Simulation summary

IrNa4O4 [#87], (0 0 1) slab, 4.8 Å film by GGA-PBE -> mean distance to the closest neighbouring atom 2.090 angstrom, slab thickness between the outermost nuclei 2.366 angstrom, shortest interatomic contact 1.948 angstrom
ordered In0.75Al0.25As [#8], (0 1 0) slab, 8.4 Å film by LDA -> mean distance to the closest neighbouring atom 2.511 angstrom, slab thickness between the outermost nuclei 7.015 angstrom, shortest interatomic contact 2.420 angstrom
MoP, (10-10) slab, about 8 Å thick, with As for the outermost P by LDA -> mean distance to the closest neighbouring atom 2.380 angstrom, thickness t measured between outermost atomic centres 7.826 angstrom, shortest interatomic distance between a substituted site and the remainder of the film 2.586 angstrom
BiSbSe3 [#160], nanosheet, 3 layers by PBE+D3(BJ) -> mean distance to the closest neighbouring atom 2.863 angstrom, thickness t measured between outermost atomic centres 25.88 angstrom, average layer spacing d_avg 9.467 angstrom
MoNbSe4 [#8], nanosheet, 1 layer by PBE+D3(BJ) -> mean distance to the closest neighbouring atom 2.554 angstrom, thickness t measured between outermost atomic centres 3.384 angstrom, lattice parameter along the a axis 3.364 angstrom, lattice constant b 5.830 angstrom
ordered W0.6Mo0.4 [#69], (0 1 0) slab, 9.0 Å film by GGA-PBE -> mean distance to the closest neighbouring atom 2.688 angstrom, slab thickness between the outermost nuclei 6.609 angstrom, shortest interatomic contact 2.684 angstrom
Ti2CN [#12], (0 1 0) slab, 7.5 Å film by GGA-PBEsol -> mean distance to the closest neighbouring atom 2.038 angstrom, slab thickness between the outermost nuclei 6.073 angstrom, shortest interatomic contact 1.970 angstrom
orthorhombic tridymite (SiO2) [#20], (1 1 0) slab, 4.4 Å film by GGA-PBEsol -> mean distance to the closest neighbouring atom 1.640 angstrom, slab thickness between the outermost nuclei 2.264 angstrom, shortest interatomic contact 1.623 angstrom